Calculated properties

| Compound | Symmetry | Case | Method | Remark | Result |
|---|---|---|---|---|---|
| Sn$_4$Ge$_3$C | Cm | - | DFT (PBEsol) | - | DOS within ~0.4 eV of E$_F$ 0.146 states/eV per atom |
| Ba$_3$SnCl$_2$ | Immm | (001)-oriented surface, 13.7-Å-thick slab | DFT (PBEsol) | - | DOS within ~0.2 eV of E$_F$ 0.221 states/eV per atom |
| D019 Ti$_3$In | - | tin incorporated on the indium sublattice (SnIn), 1 of 6 replaced | PBEsol+DMFT | - | largest lasting magnetic moment of any d shell in the paramagnetic regime 0.242 μB; largest equal-time local magnetic moment of any d shell 1.693 μB |
| Hg$_3$Zn$_2$Se$_5$ | Cm | neutral mercury-on-selenium antisite defect (HgSe) (site 4 of 5), relative to the pure elements, supercell of 30 atoms | PET-OMAD-S (machine-learned potential) | - | formation energy E$_f$ 1.46 eV |
| BaLaNO | R3m | (11-20)-oriented surface, 5.7-Å-thick slab | PBEsol+D3 | - | ionisation energy 2.23 eV |
| Ni3PtS4 | Fmmm | - | r2SCAN meta-GGA | - | DOS within ~0.4 eV of E$_F$ 0.365 states/eV per atom; enthalpy of mixing ΔH$_{mix}$ from the P42/mmc end members PtS and NiS 6.021 meV per atom |
| Hf$_2$CoAl$_8$ | P4/mmm | zirconium incorporated on the hafnium sublattice (ZrHf), 1 of 8 replaced | BEEF-vdW | doubtful: it includes the strain energy of another functional's geometry | substitutional energy -0.40 eV |
| Sc2Rh4TlAl | P4/mmm | - | BEEF-vdW | - | mean atomic volume 16.4 Å^3/atom |
| TaCu$_2$Al | P4/mmm | (110)-oriented surface, 6.1-Å-thick slab | HSE06 hybrid DFT | doubtful | DOS within ~0.2 eV of E$_F$ 0.472 states/eV per atom |
| Sr$_2$Cu$_4$SnGe$_3$ | P-4m2 | neutral copper vacancy (VCu) (site 2 of 3), 30-site supercell | r2SCAN meta-GGA | - | DOS within ~0.4 eV of E$_F$ 0.422 states/eV per atom |
| MgCd$_3$SeTe$_3$ | Amm2 | sulfur incorporated on the selenium sublattice (SSe), 1 of 4 replaced | SOGGA11 | - | calculated maximum gap around the Fermi energy 1.876 eV; calculated HOMO-LUMO gap 1.876 eV |
| Ca$_4$BiTe$_2$Br | I4/mmm | (100)-oriented surface, 15.7-Å-thick slab | HISS+SOC | - | electron affinity 2.35 eV |
| LiLa2FeO6 | R-3 | - | MS0 | not the ground state | maximum atom-resolved spin moment 2.358 μB |
| RuNi$_2$Cu | R3m | (11-20)-oriented surface, 7.7-Å-thick slab | HSE06 hybrid DFT | - | workfunction 4.04 eV |
| ScZrN2 | P4/mmm | (110) surface, 6.8 Å film | DFT-LDA | doubtful: it includes the strain energy of another functional's geometry | specific surface energy 1.77 J/m² |
| Fe3Ni | Immm | (100) surface, 8.6 Å film | mBEEF | - | magnetization M 2.35 Bohr magnetons per atom |